Calculated properties

crystal  functional  remark  standard deviation over sites of the reaction energy per H for filling the vacancy from H2 gas, charge state 0 empty and 0 filled, Fermi level at the CBM [eV]  standard deviation over sites of the reaction energy per H for filling the vacancy from H2 gas, charge state +2 empty and 0 filled, Fermi level at the CBM [eV]
O vacancy holding two H in amorphous In-Zn oxide (In:Zn = 1:2)  DD-PBE0  a learned potential made the glass; not checked against measurements  0.06  0.60